Simulation summary

gas-phase EI fragmentation pathway Co(OAc)₂ + e⁻ → [Co(OAc)]⁺ + OAc + 2e⁻ by PBE0-D3(BJ)//ωB97X-D3(BJ) (remark: not checked against measurements) => thermochemical threshold energy at 0 K 11.88 eV
gas-phase ion-pair formation e⁻ + nPrNH2 → NH2CH2CH2⁺ (rearranged) + CH3⁻ + e⁻, parent molecule: propylamine by ωB97M-V//ωB97X-D3(BJ) (remark: not checked against measurements) => thermochemical threshold energy at 0 K 8.92 eV
the gas-phase ion-pair formation e⁻ + PCl5 → PCl4⁺ + Cl⁻ + e⁻ by B2GP-PLYP-D3(BJ)//ωB97X-D3(BJ) (remark: not checked against measurements) => thermochemical threshold energy at 0 K 5.62 eV
gas-phase dissociative ionization e⁻ + SiF2(NHtBu) → SiF2 + NHtBu⁺ (rearranged) + 2 e⁻ by ωB97M-V//ωB97X-D3(BJ) (remark: not checked against measurements) => thermochemical threshold energy at 0 K 7.07 eV
gas-phase ion-pair formation e⁻ + TaF5(NCMe) → TaF4(NCMe)⁺ + F⁻ + e⁻, NCMe: acetonitrile by PBE0-D3(BJ)//ωB97X-D3(BJ) (remark: not checked against measurements) => thermochemical threshold energy at 0 K 8.88 eV
gas-phase electron-impact dissociative ionization e + TaF₂ → TaF⁺ + F + 2e by r²SCAN-D4//ωB97X-D3(BJ) (remark: not checked against measurements; a ground state's spin is unsure) => thermochemical threshold energy at 0 K 14.29 eV
the gas-phase dissociative electron attachment e⁻ + AsH2(OiPr) → AsH(OiPr)⁻ + H by PBE0-D3(BJ)//ωB97X-D3(BJ) (remark: not checked against measurements) => thermochemical threshold energy at 0 K 1.85 eV
gas-phase ion-pair formation e⁻ + SnMe2F → SnMeF⁺ + CH3⁻ + e⁻ by r²SCAN-D4//ωB97X-D3(BJ) (remark: not checked against measurements) => thermochemical threshold energy at 0 K 9.90 eV
reaction C₂F₅CH₂OH(g) + e⁻ → CF₃CFCH₂OH⁺(g, rearranged) + F⁻(g) + e⁻, parent molecule: 2,2,3,3,3-pentafluoro-1-propanol by ωB97M-V//ωB97X-D3(BJ) (remark: not checked against measurements) => thermochemical threshold energy at 0 K 9.95 eV
gas-phase dissociative electron attachment e⁻ + AlMe2(OH2) → AlMe2⁻ + H2O by B2GP-PLYP-D3(BJ)//ωB97X-D3(BJ) (remark: not checked against measurements) => thermochemical threshold energy at 0 K -0.32 eV
the gas-phase dissociative ionization e⁻ + AuMe → Au + CH3⁺ + 2 e⁻ by PBE0-D3(BJ)//ωB97X-D3(BJ) (remark: not checked against measurements) => thermochemical threshold energy at 0 K 12.56 eV
the gas-phase dissociative electron attachment e⁻ + Te(NMe2)(OH) → Te(OH)⁻ + NMe2 by r²SCAN-D4//ωB97X-D3(BJ) (remark: not checked against measurements) => thermochemical threshold energy at 0 K 0.04 eV